Calculations on B2 RhAl in Pm-3m (+2% uniaxial strain along [110], other dimensions held) with hybrid DFT (HSE06) (remark: without LO-TO splitting) yield an ω_max(Γ) of 285 cm^-1.

With vdW-DF2, we obtain for CoH6Y in R-3m, no. 166 (remark: without LO-TO splitting) an ω_max(Γ) of 1923 cm^-1.